Computed values

Calculations on tricarbonyl(2,3-dimethylbutadiene)ruthenium adsorbed on a full inhibitor layer of trimethoxy(propyl)silane (bound by Si(nPr)(OMe)3 + H* → SiC5H13O2* + CH4O; 2.8 per nm²), less one molecule per cell, on amorphous SiO2 with 4.1 OH/nm² (lateral cell area: 1.45 nm²) with transition-state theory on r²SCAN+rVV10 (remark: not checked against measurements; one patch of a glass that a learned potential made; the slab has a lower form; with estimated vibrations) yield a Arrhenius activation energy of molecular desorption (250 °C) of 0.79 eV, a log10 of the prefactor of molecular desorption in s⁻¹ (250 °C) of 18.4, a log10 of the rate constant of molecular desorption in s⁻¹ (150 °C) of 9.0, a log10 of the rate constant of molecular desorption in s⁻¹ (250 °C) of 10.9 and a log10 of the rate constant of molecular desorption in s⁻¹ (350 °C) of 12.1.

With harmonic transition-state theory on RPBE//rev-vdW-DF2, we obtain for bond scission in SiClF2* yielding SiF2* + Cl* on hexagonal MoSi2(10-11) terminated by Si atoms (remark: the saddle has no imaginary mode on a rigid slab) a log10 of the forward rate constant in s⁻¹ (200 °C) of 10.6, a log10 of the forward rate constant in s⁻¹ (300 °C) of 10.9, a log10 of the forward rate constant in s⁻¹ (400 °C) of 11.1 and a log10 of the backward rate constant in s⁻¹ (300 °C, per site at unit coverages) of 7.4.

Calculations on an MFM capacitor at V = 0 (film: Pca21 HfO2 (001), both electrodes: RuO2 (100) with O termination) (8 cation planes thick, rutile RuO2 strained to fit the film, abrupt single-domain model, polarization counted from cubic fluorite) with r²SCAN+rVV10 (remark: not checked against measurements) yield a lower principal strain of the electrode to fit the film (positive if tensile) of -4.4 % and a higher principal strain of the electrode to fit the film (positive if tensile) of -1.7 %.

With LAK on r²SCAN geometries, we obtain for an O atom (bonded to 2 In and 2 Zn at 1.96 to 2.33 Å) in amorphous phase of InGaZnO4 (3 K/ps quench) (defect-free, melt-quenched sample 3) (remark: such values missed their lab check; a learned potential made the glass; the sign means little, as η is near 1) a quadrupole coupling C_Q of ¹⁷O of -2.07 MHz.

Calculations on the gas-phase reaction CrCl4 → CrCl3 + Cl with r²SCAN-D4//PBE0-D3(BJ) yield a bond dissociation enthalpy at 298 K of 292.1 kJ/mol.

With rev-vdW-DF2, we obtain for cyclo[C(CHCH2)CHCHCHCH]* + O* → cyclo[C(CHCH)CHCHCHCH]* + OH* on Rh(211) (remark: not checked against measurements) a reaction energy (each species adsorbed separately) of 0.13 eV.

Calculations on C atoms dispersed at random in the lattice interstices of W (space group Im-3m) (c = 12.0/100 per lattice site) with r²SCAN on PBEsol geometries yield a rough share of the projected density of states at the Fermi level (on W) of 98 % and a rough share of the projected density of states at the Fermi level (on C) of 2 %.

Calculations on Mo(CO)6 adsorbed on a full inhibitor layer of ethanol (bound by EtOH → C2H5O* + ½ H2; 5.9 per nm²), less one molecule per cell, on bare Mo(110) slab (lateral cell area: 1.54 nm²) with r²SCAN+rVV10 (remark: not checked against measurements; the adsorbed molecule has taken so much charge that it has all but reacted; the inhibitors move aside, over an unknown barrier; the reference layer relaxed to a lower form) yield a molecular adsorption energy (negative if bound) of -3.69 eV.

Calculations on an isolated pair of neutral Ba and La atoms (lowest electronic state found, spin-unrestricted) with scalar-relativistic Hartree-Fock (remark: unlike r2SCAN's) yield a net number of unpaired spins (0.7 Å apart) of 3, a net number of unpaired spins (0.8 Å apart) of 5, a net number of unpaired spins (1.8 Å apart) of 5, a net number of unpaired spins (2.6 Å apart) of 3 and a net number of unpaired spins (2.8 Å apart) of 3.

Calculations on the vacancy–nitrogen complex (V_As–N_As) in zinc blende AsGa (space group F-43m) (charge 0, spin 1/2, about C1 symmetry, nucleus: As with 4 Ga at 2.43 to 2.56 Å, 2.56 Å from the atom with the most spin) with r²SCAN on HSE06 geometries (remark: this charge is never the stable one; the isotropic part lacks core polarization; in a test radical the isotropic part was over 25% off the all-electron value) yield an isotropic ⁷⁵As hyperfine coupling a of 164 MHz and an axial ⁷⁵As hyperfine coupling b (A∥ = a + 2b) of 21.5 MHz.

Calculations on the etch step (*N)2(*NH)SiCl + H2O(g) → (*N)2SiCl(OH)···*NH2 (H2O adding across the Si-N back bond (to *NH)) on (0001) surface of β-Si3N4 terminated by NH2 (6.0 nm⁻²) and NH (6.0 nm⁻²) (periodic slab with a lateral area of 1.50 nm²) with HSE06-D3(BJ)//r²SCAN+rVV10 with a CCSD(T) cluster correction (remark: not checked against measurements) yield an adsorption energy before reaction (negative if bound) of -0.39 eV.

With PBE0-D3(BJ)//ωB97X-D3(BJ), we obtain for e + C2F5COF → F + CF3CF2CO+ + 2e (dissociative ionization, gas phase) (parent molecule: pentafluoropropionyl fluoride) a thermochemical threshold energy at 0 K of 13.65 eV.

Calculations on Ta(NtBu)(NEt2)3 adsorbed on bare monoclinic HfO2(-111) (intact molecule, surface coverage 0.57 nm^-2) with r²SCAN+rVV10 yield a deformation energy of the surface of 1.09 eV, a deformation energy of the adsorbate of 2.39 eV, an interaction energy of the deformed adsorbate and surface of -6.30 eV and a nonlocal dispersion term of the adsorption energy of -1.50 eV.

Calculations on Hf0.5Zr0.5O2 (polar orthorhombic Pca2₁) doped with Ca on 3.12% of the cation sublattice and charge-balanced by vacancies on 1.56% of O sites ((001) epitaxial film, biaxial strain of -3%, alloy modelled by one Zr16Hf15CaO63 SQS, spatially uniform switching where the spacer layers turn polar and the polar layers turn into spacers) with HSE06 on r²SCAN+rVV10 geometries yield a calculated band gap (at the transition state) of 5.36 eV.

With r²SCAN ΔSCF on r²SCAN+rVV10 geometries, we obtain for an O atom (bonded to Mo, and to Al of the surface; one of 2 alike) of intact adsorbed MoO2Cl2 on bare NiAl(110) (coverage 1.08 per nm²) (remark: its lab check passed, but had no case like this) a core-level O 1s binding energy (from the Fermi level, calibrated to one measured line) of 529.94 eV.

With optB88-vdW//rev-vdW-DF2, we obtain for Ti(CH3NCH2)(N(CH3)2) adsorbed on Si-terminated TiSi(210) (axes b < c < a) (remark: the same calculation in rev-vdW-DF2 missed its lab check) a formation energy (against Ti(s), CH4(g), NH3(g) and H2(g)) of 1.48 eV.

With ωB97M-V//ωB97X-D3(BJ), we obtain for the gas-phase dissociation CH2FCl⁻ (in loosely held pieces) → CH2F⁻ + Cl (remark: not checked against measurements) a dissociation energy at 0 K of 3.71 eV.

With scalar-relativistic r²SCAN, we obtain for a neutral N atom interacting with a neutral Cl atom in vacuum (lowest state found, referenced to the free atoms) (remark: not checked against measurements) an interaction energy (0.35 Å apart) of 820.3 eV, an interaction energy (0.4 Å apart) of 585.7 eV, an interaction energy (0.45 Å apart) of 433.0 eV, an interaction energy (0.5 Å apart) of 330.4 eV, an interaction energy (0.6 Å apart) of 205.0 eV and an interaction energy (0.7 Å apart) of 122.1 eV.

Calculations on silicon on the aluminum site in wurtzite AlN (space group P63mc) (charge state +1, free-carrier scattering neglected, defect concentration 1 × 10²⁰ cm⁻³, directionally averaged) with HSE06 (partly with r²SCAN force constants) + T-matrix and Boltzmann transport (remark: the same calculation in r2SCAN missed its lab check on dopants that give free carriers; the defect's scattering is probably a little low) yield a lattice thermal conductivity at 300 K (free paths limited by boundaries to 20 nm) of 34.8 W/(m K), a lattice thermal conductivity at 300 K (free paths limited by boundaries to 100 nm) of 92.1 W/(m K) and a lattice thermal conductivity at 300 K (free paths limited by boundaries to 1000 nm) of 196 W/(m K).

Calculations on vanadium on the aluminum site in B2 AlRu with RPBE (remark: not checked against measurements) yield a relaxation volume of -0.3 Å³, a slope of the formation energy with tensile biaxial strain in the (001) plane of 3 meV/% and a slope of the formation energy with tensile strain under uniaxial stress along [100] of 1 meV/%.

With RPBE//r²SCAN+rVV10, we obtain for the reaction iPrOH → C3H7O* + H* (by C-H scission, on the surface's metal atoms; iPrOH = isopropanol) on clean TiN(100) (lateral cell area: 1.16 nm²) (remark: not checked against measurements) a reaction energy (from the separated reactants to the adsorbed products, with the surface annealed) of 0.94 eV.

With transition-state theory on r²SCAN+rVV10, we obtain for MoO2Br2 adsorbed on a full inhibitor layer of (dimethylamino)trimethylsilane (bound by SiMe3(NMe2) + H* → SiC3H9* + C2H7N; 2.7 per nm²), less one molecule per cell, on amorphous Al2O3 with 7.2 OH per nm² (1.11 nm² cell, gas at 10 Pa) (remark: not checked against measurements; one patch of a glass that a learned potential made; the slab has a lower form; with estimated vibrations) a log10 of the equilibrium fractional coverage by the intact molecule, ignoring reactions (400 °C) of -2.7.

Calculations on Ca5Ir (space group Pnma) (crystal structure from r2SCAN, cell edges c, a, b in order of increasing length) with LAK yield a ballistic conductance per area (across the (001) plane) of 0.256 ×10¹⁵ S/m², a ballistic conductance per area (across the (100) plane) of 0.263 ×10¹⁵ S/m², a ballistic conductance per area (across the (010) plane) of 0.242 ×10¹⁵ S/m², a ballistic conductance per area (across the (110) plane) of 0.256 ×10¹⁵ S/m², a ballistic conductance per area (across the (101) plane) of 0.248 ×10¹⁵ S/m² and a ballistic conductance per area (across the (011) plane) of 0.257 ×10¹⁵ S/m².

With transition-state theory on rev-vdW-DF2//r²SCAN+rVV10 (no better than guessing on published processes), we obtain for the initial uptake of (2,4-dimethylpentadienyl)(ethylcyclopentadienyl)ruthenium after the inhibitor aniline (100 Pa; a full layer wherever it stays) on TiN(100) (bare) versus OH-terminated a-SiO2 at 4.1 per nm² (precursor pressure at the surface 10 Pa) (remark: this method missed its lab check on sticking probabilities; first steps on ideal surfaces, not a film's selectivity; one patch of a glass that a learned potential made; the slab has a lower form; this approach missed its lab check on selectivity; uptake on SiO2 is rough; uptake on TiN(100) is rough) a log10 of the uptake rate on TiN(100) over that on SiO2 (250 °C) of -47.9 and a log10 of the uptake rate on TiN(100) over that on SiO2 (350 °C) of -41.2.

Calculations on gaseous Pb(NEt2)2 with PBE0-D3(BJ) yield a dipole moment of 0.85 D, a HOMO energy of -5.40 eV, a calculated HOMO-LUMO gap of 3.85 eV, a zero-point energy of 724.2 kJ/mol, a standard entropy at 298 K of 542 J/(mol K) and a harmonic wavenumber of the strongest infrared band of 2936 cm-1.

Calculations on Ge (space group Fd-3m) (in shear on (001) along [100], other stresses relaxed) with RPBE (remark: not checked against measurements) yield an engineering shear strain at the peak stress of 22.2 %.

Calculations on the bound N–vacancy pair, with the vacancy on the Si site, in RhSi (space group Pnma) (N coordinated by 2 Si and 3 Rh) with r²SCAN+rVV10 on rescaled r²SCAN geometries (remark: not checked against measurements) yield a binding energy of interstitial N to the vacancy (positive if they attract, without zero-point energy) of 1.19 eV and a binding energy of interstitial N to the vacancy (positive if they attract, with zero-point energy from r2SCAN) of 1.23 eV.

With r2SCAN, we obtain for the bound Ar–vacancy pair, with the vacancy on the Al site, in Al2Cu (space group I4/mcm) (Ar coordinated by 11 Al and 4 Cu) (remark: not checked against measurements; the small cell strains the interstitial, raising its energy) a binding energy of interstitial Ar to the vacancy (positive if they attract, without zero-point energy) of 2.54 eV and a binding energy of interstitial Ar to the vacancy (positive if they attract, with zero-point energy) of 2.54 eV.

With CCSD(T)//ωB97X-D3(BJ), we obtain for InF3 + HCl → InClF2 + HF (gas-phase protonolysis) a reaction enthalpy at 298 K of -61.6 kJ/mol.

Calculations on thermal atomic layer deposition of iridium on Ir(111) from Ir(MeCp)(chd) with O3 as the co-reactant (doses: 10 Pa for 2 s then 100 Pa for 10 s, with 5 s purges, chd: 1,3-cyclohexadiene) with a mean-field microkinetic model on optB88-vdW//rev-vdW-DF2 (worse than guessing on published processes) (remark: this model missed its lab check; the model has no sink for the precursor's carbon, so any that stays limits growth; saturation is unsure, as dense layers rebuild the surface; no growth of Ir, with solid IrO2 favoured; that may be false, as this functional puts deposition too far uphill) yield a net Ir growth per cycle (100 °C) of 0.00 atoms/nm².

Calculations on gaseous Ni(C2H4)(CO)2⁺ (doublet, cation of: dicarbonyl(ethylene)nickel) with ωB97X-D3(BJ) yield a Hirshfeld charge on the Ni atom of 0.26 e, a Hirshfeld charge on the ethylene ligand of 0.31 e, a Hirshfeld charge on each carbonyl ligand of 0.21 e, a Hirshfeld spin population on the Ni atom of 0.93, a Hirshfeld spin population on the ethylene ligand of 0.02 and a Hirshfeld spin population on each carbonyl ligand of 0.03.

Calculations on a surface Si atom (bonded to 4 Ni and Si, and to C of the adsorbate; 0.2 Å above the adsorbate-free surface's top heavy atom; one of 2 alike) beside intact adsorbed C2H2 on clean (010) face of orthorhombic NiSi (Pnma, shortest axis b) (coverage 0.89 × 10¹⁴ cm⁻²) with RPBE ΔSCF on r²SCAN+rVV10 geometries (remark: its lab check passed, but had no case like this; the thin slab distorts; the surface is metastable, as it has a lower form) yield a core-level Si 2p3/2 binding energy (from the Fermi level, calibrated to one measured line) of 99.30 eV and a core-level Si 2p3/2 binding-energy shift (relative to the substrate's own line) of -0.38 eV.